Simulation summary

formula; space group; case; method; remark; surface energy σ [J m-2]
(100)-oriented Ge3LaNi surface; I4mm; 8.7 Å film; LDA; doubtful: it includes the strain energy of another functional's geometry; 1.08
(110)-oriented Mg5Ni surface; P4/mmm; 4.4 Å film; PET-MAD-S 1.6 (machine-learned potential); -; 0.90
(111)-oriented L12 Cu3Zn surface; -; 4.2 Å film; LDA (VWN); doubtful: it includes the strain energy of another functional's geometry; 1.61
Sc5SiS4; I4/m; (110) surface, 17.5 Å film; HSE12s; doubtful: it includes the strain energy of another functional's geometry; 0.86
(010)-oriented In3S6Sc surface; P21/m; 5.7 Å film; HSE06; -; 0.37
(10-10)-oriented Br2CsI surface; R-3m; 7.4 Å film; r²SCAN; -; 0.11
(10-10)-oriented CrRu2 surface; P63/mmc; 7.1 Å film; PET-OMat-S (machine-learned potential); -; 2.61
(11-20)-oriented Ag3Al2Cu2 surface; R3m; 5.6 Å film; EAM (force field); -; 1.23
(10-10)-oriented SiZr2 surface; P-62m; 12.7 Å film; HSE06; doubtful: it includes the strain energy of another functional's geometry; 2.12
Sc2HfGa; P4/mmm; (110) surface, 9.0 Å film; r²SCAN; -; 1.38
(110)-oriented CoCu3Ni surface; I4mm; 3.5 Å film; r²SCAN; -; 2.03
(010)-oriented AgAu3Sn surface; C2/c; 14.8 Å film; optB88-vdW; doubtful: it includes the strain energy of another functional's geometry; 1.25
(100)-oriented D022-Ni3Ti surface; -; 7.1 Å film; TM; doubtful: it includes the strain energy of another functional's geometry; 3.02
IrGa2O6; Pnnm; (100) surface, 9.0 Å film; GGA-PBEsol; -; 0.75
(010)-oriented ordered In0.2Ga0.2Al0.6Sb surface; Imm2; 4.4 Å film; GGA-PBEsol; -; 0.49
(110)-oriented InLa2Zn surface; P4/mmm; 10.6 Å film; vdW-DF2; doubtful: it includes the strain energy of another functional's geometry; 0.65